According to DFT (PBE), Mg₃Zn₃S₅Te (P3m1) has a directionally averaged hole effective mass (harmonic mean) of 0.306 m_e.
According to DFT (PBE), Cu₅ZnO₆ (P3̄m1) has a DOS within ~0.4 eV of EF of 0.685 states/eV per atom.
According to DFT (PBE), Fe₆CdGe₆ (Cmcm) has a maximum spin magnetic moment on a single atom of 1.940 μ_B.
At the DFT (PBEsol) level, ordered Cd₀.₅Hg₀.₅S (P4̄m2) (remark: doubtful: the gap is so narrow that the bands may be crossed or inverted) shows a calculated bandgap energy of 0.14 eV.
According to DFT (PBE), Ni₄AgCuSn₂ (P4/mmm) ((100) biaxial strain, ε = -3%) has a volume of 13.7 Å³ per atom.
According to WC, AgCd₂CCl (P4/mmm) (remark: doubtful: it includes the strain energy of another functional's geometry) has a ΔHf of 0.31 eV per atom.
According to PET-MAD-S 1.6 (machine-learned potential), Ge2Sb2Te5 (Cm) (-1.5% uniaxial strain along [001]) has a volume of 31.5 Å³ per atom.
At the r2SCAN meta-GGA level, ordered K₀.₅Na₀.₅TaO₃ (P4/mmm) shows a calculated bandgap energy of 2.71 eV.